Compound & Symmetry & Functional & Mean electron effective mass [m_e] \\
\hline
HgLa₇Br₁₂ & R-3 & r2SCAN+rVV10 & 0.42 \\
C₁₀H₁₈Cu₃N₄O₁₆P₄ & P-1 & r2SCAN+rVV10 & 12.00 \\
clinocervantite (SbO₂) & - & DFT-r2SCAN & 0.81 \\
SnAg₂BaSe₂S₂ & C2 & r2SCAN+rVV10 & 0.29 \\
BaAgCmSe₃ & Cmcm & r2SCAN+rVV10 & 0.78 \\
GaGdGe₂O₇ & P2₁/c & DFT-r2SCAN & 0.37 \\
Ga2GeSe6 & C2/c & r2SCAN+rVV10 & 1.20 \\
MoHfBa₂O₆ & I4/mmm & r2SCAN+U & 0.67 \\
PaSr₂LiS₅ & Cmc2₁ & r2SCAN+rVV10 & 9.90 \\
K2CuBr2Cl2 & Cmmm & r2SCAN+rVV10 & 4.90 \\
K₄W₂O₆S₂·3H₂O & C2/c & DFT-r2SCAN & 4.80 \\
NaAg2CuCl6 & P1 & DFT-r2SCAN & 2.70 \\